Simulation summary

Formula	Case	Functional	Remark	Result
β-Si₃N₄(101̄0) surface with 4.5 NH₂ groups and 4.5 NH groups per nm²	etch step (*N)2SiF2 + HF(g) + H2O(g) → (*N)SiF3 + *NH + H2O(g) (HF breaking the Si-N back bond, with H2O as the proton's relay; once the site has reacted with 1 HF), 1.32 nm² cell	RPBE//r²SCAN+rVV10	not checked against measurements	total binding energy of the two coadsorbed reactants relative to the free molecules and surface (negative if bound) -0.66 eV; ΣE(isolated products) − ΣE(isolated reactants) -0.68 eV; reaction energy before product desorption (relative to isolated reactants) -0.94 eV; desorption energy of the gas-phase product 0.26 eV
α-quartz SiO₂(0001) with 9.7 × 10¹⁴ F atoms/cm²	etch step (*O)2SiF2 + HF(g) + H2O(g) → (*O)SiF3 + *OH + H2O(g) (HF breaking the Si-O back bond, with H2O as the proton's relay), 1.44 nm² cell	HSE06-D3(BJ)//r²SCAN+rVV10	not checked against measurements	total binding energy of the two coadsorbed reactants relative to the free molecules and surface (negative if bound) -0.72 eV; net energy change from separated reactants to separated products at the best site located -0.28 eV; reaction energy before product desorption (relative to isolated reactants) -0.48 eV